Q: What does rev-vdW-DF2 give for a (101̄0) slab of MgLaPd₂Ge₂ (~8 Å thick, indexed on the ordered crystal's axes, outermost Pd replaced by Ni)?
A: The computed band gap E_g is 0.00 eV.